Q: What does ωB97M-V//r2SCAN+rVV10 with a CCSD(T) cluster correction give for the reaction B2H6 → B2H6* (in which its B-H bond parts) on amorphous Si3N4 with 4.3 NH2 and 4.3 NH per nm² (1.16 nm² cell) (remark: r2SCAN+rVV10 missed its lab check on barriers; its edge-sharing tetrahedra may be unusually reactive; one patch of a glass that a learned potential made; the slab has a lower form)?
A: The transition-state energy (relative to the separated reactants) is -0.25 eV.

Task: estimate the r2SCAN+rVV10 result for the reaction [C4H7O]* + Ru(dmbd)(CO)3 → [C4H7O]Ru(dmbd)(CO)2* + CO (Ru(dmbd)(CO)3 = tricarbonyl(2,3-dimethylbutadiene)ruthenium) at a full inhibitor layer of butanal (bound by butanal → C4H7O* + ½ H2; 3.8 per nm²), less one molecule per cell, on bare Ru(0001) (1.57 nm² cell) (remark: not checked against measurements; a spectator ligand has slipped on or left its metal).
Answer: transition-state energy (relative to the separated reactants) -0.29 eV, activation barrier (from the adsorbed state) 0.92 eV and reaction energy (from the separated reactants to the adsorbed products) -0.42 eV

Task: estimate the rev-vdW-DF2//r2SCAN+rVV10 result for the reaction O-H* + MoCl5 → O-MoCl4* + HCl at a full inhibitor layer of butylphosphonic acid (bound by BuPO3H2 + OH* → PC4H10O3* + H2O; 3.4 per nm²) on a-SiO2 with an OH site density of 4.1 sites/nm² (A = 1.45 nm² per cell) (remark: not checked against measurements; a higher saddle may lie on the way; from a constrained structure, not a true saddle; one patch of a glass that a learned potential made; the slab has a lower form).
Answer: transition-state energy (relative to the separated reactants) 2.43 eV, activation barrier (from the adsorbed state) 3.07 eV and shift of the transition-state energy by the inhibitor (inhibited less uninhibited surface, each at its best site) 2.74 eV

Task: estimate the HSE06-D3(BJ)//r2SCAN+rVV10 result for the reaction O-H* + MoO2Cl2 → O-MoO2Cl* + HCl at a full inhibitor layer of aniline (bound by aniline + OH* → C6H6N* + H2O; 4.5 per nm²) on a-Al2O3 with an OH site density of 7.2 sites/nm² (A = 1.11 nm² per cell) (remark: not checked against measurements; an unconfirmed saddle; one patch of a glass that a learned potential made; the slab has a lower form).
Answer: transition-state energy (relative to the separated reactants) 1.75 eV and activation barrier (from the adsorbed state) 2.13 eV

Q: What does rev-vdW-DF2//r2SCAN+rVV10 give for the reaction [C2H5O]* + HfCl4 → Cl* + [C2H5O]HfCl3 at a full inhibitor layer of ethanol (bound by EtOH + OH* → C2H5O* + H2O; 5.9 per nm²) on a-HfO2 with an OH site density of 6.7 sites/nm² (A = 1.19 nm² per cell) (remark: not checked against measurements; from a constrained structure, not a true saddle; one patch of a glass that a learned potential made; the top may be a constrained point on the way into the layer)?
A: The transition-state energy (relative to the separated reactants) is 0.16 eV.

Task: estimate the optB88-vdW//r2SCAN+rVV10 result for the reaction Mo(CO)6 → Mo(CO)5* + CO* at a full inhibitor layer of trimethylamine (bound by NMe3 → C3H8N* + ½ H2; 3.4 per nm²) on bare W(110) (1.48 nm² cell) (remark: not checked against measurements; other bonds change too; the inhibitors move aside, over an unknown barrier; the top may be a constrained point on the way into the layer).
Answer: transition-state energy (relative to the separated reactants) 0.41 eV and shift of the transition-state energy by the inhibitor (inhibited less uninhibited surface, each at its best site) 4.91 eV

Q: What does PBE0-D3(BJ) on r2SCAN+rVV10 geometries give for the reaction Si-N + H2O → Si-OH + H-N of one molecule with one Si-N bond in amorphous SiCN:H dielectric whose H atomic fraction is 39% (represented by Si36N22C28H54) (mean value for 3 representative bonds) (remark: barely checked against measurements; the glass is a bond-switching model; probably about 0.2 eV too low, to judge by coupled cluster on molecules; at some sites the attacked bond doesn't fully break)?
A: The transition-state energy (relative to the free gas and the empty glass) is 1.65 eV and the activation barrier (from the molecule's lowest state beside the bond) is 1.99 eV.

Q: What does r2SCAN+rVV10 give for the reaction O-H* + Ru(tmm)(CO)3 → O-Ru(CO)3(tmm·H)* (Ru(tmm)(CO)3 = tricarbonyl(trimethylenemethane)ruthenium) at a full inhibitor layer of butanethiol (bound by BuSH + OH* → C4H9S* + H2O; 2.7 per nm²), less one molecule per cell, on amorphous TiO2 with 4.1 OH per nm² (1.46 nm² cell) (remark: not checked against measurements; one patch of a glass that a learned potential made)?
A: The transition-state energy (relative to the separated reactants) is 0.50 eV, the activation barrier (from the adsorbed state) is 1.12 eV, the shift of the transition-state energy by the inhibitor (inhibited less uninhibited surface, each at its best site) is 0.22 eV and the reaction energy (from the separated reactants to the adsorbed products) is -0.90 eV.

Q: What does optB88-vdW//r2SCAN+rVV10 give for the reaction Mo(PhEt)2 → Mo(PhEt)* + PhEt* (Mo(PhEt)2 = bis(ethylbenzene)molybdenum) at a full inhibitor layer of butanethiol (bound by BuSH → C4H9S* + ½ H2; 5.6 per nm²) on clean TiN(100) (A = 1.78 nm² per cell) (remark: not checked against measurements; a structure isn't fully relaxed; from a constrained structure, not a true saddle; the inhibitors move aside, over an unknown barrier; the reference layer relaxed to a lower form)?
A: The transition-state energy (relative to the separated reactants) is 9.21 eV and the shift of the transition-state energy by the inhibitor (inhibited less uninhibited surface, each at its best site) is 9.37 eV.

Task: estimate the rev-vdW-DF2//r2SCAN+rVV10 result for the reaction hexyne → C6H9* + H* (by C-H scission; hexyne = 3-hexyne) on clean C54-TiSi2(001) (A = 1.57 nm² per cell) (remark: r2SCAN+rVV10 missed its lab check on barriers; the slab has a lower form).
Answer: transition-state energy (relative to the separated reactants) -2.19 eV